Simulation summary

With DD-RSH-CAM, we obtain for Cs₂TaSI₅ (I4mm) a computed largest energy gap near the Fermi level of 2.580 eV and a computed ε(lowest unoccupied) − ε(highest occupied) of 2.580 eV. Calculations on Sb substituting for Se (3-fold site) in Bi2Se3O10 (C2/c) (1 in 6) with DFT (r2SCAN) (remark: doubtful: two programs disagree under PBEsol) yield a computed largest energy gap near the Fermi level of 1.892 eV. Calculations on a Hg-on-In substitution in monoclinic InNbO₄ (substituted fraction x = 1/4) with DFT (LDA) (remark: doubtful: the moment doesn't fit the electron count, so bands are partly filled on this k-mesh) yield a computed largest energy gap near the Fermi level of 2.649 eV and a computed ε(lowest unoccupied) − ε(highest occupied) of 0.000 eV. Calculations on gamma-Mg₂GeO₄ with HISS yield a computed largest energy gap near the Fermi level of 6.380 eV and a computed ε(lowest unoccupied) − ε(highest occupied) of 6.380 eV. Experimentally, Mg2GeO4 (spinel, Fd-3m) has an optical gap of 5.1 eV (film, spectroscopic ellipsometry).